Simulation summary

* V3GeC (Cmcm), r2SCAN structure, axes a < c < b: HSE ballistic-limit conductance per cross-sectional area, current crossing the (111) plane 0.421 ×10¹⁵ S/m²
* aqueous cleavage of the Si-H bond of Si(OSiH3)2(SiH3)-H (a cluster model of silicon's native oxide) by F⁻, 3 further explicit waters, etchant at 1 mol/L, associative path: DLPNO-CCSD(T)/CBS//B3LYP-D4 plus ωB97M-V/SMD solvation (remark: this method missed its lab check; no saddle was found, so a constrained structure stands in for it) Gibbs energy of activation Δ‡G for TS1 measured from the isolated reactants (formation of the Si-F bond, 25 °C) 57.7 kJ/mol
* a-Mo30Si45O25, melt-quenched, atoms at rest: r2SCAN + Kubo-Greenwood on PBEsol geometries (remark: this method missed its lab check on glasses; the true value may be far higher, owing to localization; such Si-rich glasses come out far too low; its elements have begun to separate, so it may depend on the cell's size; a learned potential made the glass) residual dc resistivity 474 μΩ cm
* first intermediate (INT1) of H3PO4-promoted hydrolytic Si–N scission in the SiN_x model cluster Si(NH2)(OH)2-N(SiH3)2 in water, 3 further explicit waters, etchant at 1 mol/L, associative path; at this point: adduct: ωB97M-V/SMD//B3LYP-D4 Si-N WBO (bond to leaving group) 0.70, partial charge on the central Si from IAO population analysis 1.81 e, IAO atomic charge on the departing N atom -1.34 e
* C (Fd-3m), interstitial H atom next to Be at a substitutional site, charge -1, Cs symmetry, local vibrational mode: the 3rd highest of 3: r²SCAN change in harmonic wavenumber upon deuteration at the defect's H site -11.8 1/cm, harmonic isotopic frequency ratio ω_H/ωD (D substituted for the H atom of the defect) 1.008
* Ge4Se3S (P-1), interstitial B, an ordered alloy, in the growth that favours it most, with chemical potentials relative to the elements of -0.38 eV for B: r2SCAN+rVV10 with HSE06 band edges (remark: a lower state may be missing; not checked against measurements) formation energy at the VBM for charge state -3 5.27 eV, energy of defect formation with the Fermi level at the gap centre 2.44 eV
* bcc W(110)/bcc Mo(110) (2 ML)/bcc W(110) trilayer, listed from the bottom up, strained by up to 0.4%, close-packed rows parallel: GGA-PBEsol (remark: the same calculation in r2SCAN missed its lab check; an idealized interface) work of adhesion between the Mo and the upper W 6.74 J/m²
* amorphous InGaZnO4, O atom (bonded to 1 In, 1 Ga and 1 Zn; 3.63 Å from the defect) at an O vacancy (charge 0; the missing O was bonded to 2 In and 2 Zn; nearest metals In at 1.4 Å, Zn at 1.8 Å, In at 2.4 Å, Zn at 2.8 Å and In at 3.8 Å): r²SCAN (remark: such values missed their lab check; a learned potential made the glass) oxygen-17 quadrupolar coupling C_Q 4.85 MHz, asymmetry parameter η of the electric field gradient tensor 0.78